monoclinic Ga<sub>6</sub>AlP<sub>2</sub>As<sub>5</sub> (Cm, monoclinic), -1% uniaxial strain along [100] by HSE06@PBE (remark: doubtful: the k-mesh, or the interpolation on it, may be too coarse) => computed E<sub>g</sub> (direct) 1.463 eV
trigonal SiGe<sub>15</sub> (P3m1, trigonal), -1% biaxial strain in the (0001) plane by GFN1-xTB (tight binding) => V/N 23.9 Å3/atom